normal spinel MgAl2O4 / r2SCAN0, of the electrons alone, at long wavelengths / Δn 0.000 / index of refraction 1.664; vs lab value: refractive index 1.719 (spinel, at 589 nm, artificial)
VB (Pnma), spin-orbit: if heavy / phonons alone in r2SCAN, at 300 K / r2SCAN electron-phonon resistivity at room temperature, SOC-corrected where applicable 11.44 uOhm cm / conduction-electron mean free path at room temperature calculated with r2SCAN plus any correction for spin-orbit interaction 16.2 nm
orthorhombic MgSnN2 / r2SCAN+rVV10 / bulk modulus B0 135 GPa
GdFe4Ga8 (I4/mmm) / DFT (r2SCAN) (remark: the magnetic order is undecided) / magnetic moment per atom 0.13 μ_B/atom
(21-30) Lu3Al surface (P6_3/mmc) / DFT (r2SCAN) / work function 3.35 eV
Mg2ZrSn (P4/nmm) / r2SCAN+rVV10, from the Fermi surface / mean plasma energy ħω_p 4.04 eV
ScIrSi (Pnma) / r2SCAN+rVV10 / ρ 9.30 g/cc / decomposition energy (negative if stable) -116 meV/atom / cohesive energy 6.77 eV/atom / D(EF) 0.26 per eV per atom
Y6CdIn5 (Immm) / DFT (r2SCAN) / volume 26.4 A^3/atom
CaCoSiN (P4/nmm) / DFT (r2SCAN) / ρ 4.22 g/cc / decomposition energy (negative if stable) 20 meV/atom / cohesive energy 4.98 eV/atom / D(EF) 0.20 per eV per atom
Sr2CaBN3 (P4/mmm) / phonons at Γ and the response to a field (r2SCAN) / polar phonon effective energy ħω_eff 40 meV
Cu2CdSiTe2Se2 (C2), temperature: 300 / DFT (r2SCAN) / κL along c at room temperature (r2SCAN-BTE) 3.53 W/(m K)
HgBeTe2 (I-42d) / Boltzmann equation in r2SCAN / relative coherence contribution to the lattice thermal conductivity at room temperature (BTE, r2SCAN) 5.17 % / lattice thermal conductivity anisotropy ratio κ_max/κ_min at room temperature (BTE, r2SCAN) 1.09 / κ_lat along the lowest-conductivity axis (T = 300 K, BTE, r²SCAN) 1.58 W/(m K) / ⟨Γ/ω⟩ (phonon BTE, r2SCAN, 300 K) 2.49 % / isotropic average of the lattice thermal conductivity tensor at room temperature (Boltzmann transport, r2SCAN meta-GGA) 1.68 W/(m K) / isotropically averaged lattice contribution to the thermal conductivity for a crystallite size of 20 nm at room temperature (DFT, r2SCAN) 0.566 W/(m K)
Ti3MoC4 (R-3m) / DFT (r2SCAN) / formation energy from the elements -0.75 eV/atom
crednerite (CuMnO2) / derived from displacements and Berry phases for the dielectric response (r2SCAN) / lowest polar phonon frequency 124 cm⁻¹
MgZnPtO4 (P4_122), temperature: 300, grain: 20, mass of: Pt, mass: 24.3 / Boltzmann equation in r2SCAN, with Pt's mass set to 24.3 / relative coherence contribution to the lattice thermal conductivity at room temperature (BTE, r2SCAN, one element's mass changed) 2.07 % / Γ_4ph/Γ_total of heat-carrying phonons at room temperature (r2SCAN, BTE, mass of one element changed) 3.3 % / mean free path Λ50 at which the normalized cumulative κ_lat reaches 0.5 (r²SCAN BTE, one element's mass modified, T = 300 K) 178.0 nm / r2SCAN phonon thermal conductivity in the a direction at room temperature from Boltzmann transport theory with one element's mass artificially altered 22.78 W/(m K) / phonon thermal conductivity along the b axis at room temperature from r²SCAN Boltzmann transport calculations with the mass of one atomic species modified 22.78 W/(m K) / κL along c at room temperature (r2SCAN BTE, mass of one atomic species changed) 24.69 W/(m K)
Mg2ZnTe3 (Cc) / phonons at Γ and the response to a field (r2SCAN) / AMSET input static dielectric constant ε0 8.3 / polar phonon effective energy ħω_eff 30 meV